Computed values

According to r²SCAN molecular dynamics, the recoil ejection of N from the surface of initially bare cubic TaN(100), then modified (N replaced by O: 5.2 per nm²) (PKA: N with 4 N–Ta bonds to the surface, depth from topmost atom: 2.38 Å, E_PKA = 11.41 eV, direction: outward normal, cell: 0.77 nm², temperature: 0 K, one trajectory) has a local magnetic moment in the atomic spheres of the N at 54.76 fs of 1.78 Bohr magnetons, a local magnetic moment in the atomic spheres of the N at 70.9 fs of 1.85 Bohr magnetons, a local magnetic moment in the atomic spheres of the N at 85.61 fs of 1.90 Bohr magnetons and a local magnetic moment in the atomic spheres of the N at 102.33 fs of 1.92 Bohr magnetons. At the r²SCAN molecular dynamics level, the recoil ejection of N from the surface of clean Cu(111) + 13.7 N/nm² (PKA: outermost N with 4 N–Cu bonds to the surface, E_PKA = 6.271 eV, direction: outward normal, cell: 0.66 nm², temperature: 0 K, one trajectory) (remark: may be off, as the trajectory didn't conserve energy well) shows a local magnetic moment in the atomic spheres of the N at 5.93 fs of 0.00 Bohr magnetons, a local magnetic moment in the atomic spheres of the N at 12.76 fs of 0.61 Bohr magnetons, a local magnetic moment in the atomic spheres of the N at 20.07 fs of 1.04 Bohr magnetons, a local magnetic moment in the atomic spheres of the N at 32.52 fs of 1.62 Bohr magnetons, a local magnetic moment in the atomic spheres of the N at 48.82 fs of 1.79 Bohr magnetons and a local magnetic moment in the atomic spheres of the N at 71.28 fs of 1.88 Bohr magnetons. According to r²SCAN molecular dynamics, the recoil ejection of N from the surface of clean Mo(100) + 10.1 N/nm² (PKA: outermost N with 5 N–Mo bonds to the surface, E_PKA = 7.976 eV, direction: outward normal, cell: 0.79 nm², temperature: 0 K, one trajectory) has a local magnetic moment in the atomic spheres of the N at 93.42 fs of 1.85 Bohr magnetons.